Simulation summary

Formula	Symmetry	Case	Method	Nearest-neighbour distance of P in the bulk, charge state 0 [angstrom]	Löwdin atomic charge on P in the bulk (q = 0) [e]	Bulk defect relaxation volume (q = 0) [Å³]
GaN	No. 186	P_N at the perfect basal screw dislocation, Burgers vector 1/3⟨11-20⟩, line along ⟨11-20⟩, core structure: shuffle set, in the middle of a six-membered ring, one defect per 12.7 Å of line	r2SCAN	2.20	-0.21	14.4